Simulation summary

HSE03 gives Hf<sub>2</sub>SnC (hafnium tin carbide) in R3m, no. 160 a mean atomic volume of 17 Å3/atom.
r²SCAN+rVV10 gives CoInSi in P2<sub>1</sub>/m, no. 11 (+2% (010) biaxial strain) a density of states N(E) averaged over approximately E<sub>F</sub> ± 0.2 eV of 0.515 states/eV per atom, an E(ε) − E(0) of 8.256 meV/atom and a half-trace of the in-plane stress tensor (compression negative) of 4.157 GPa.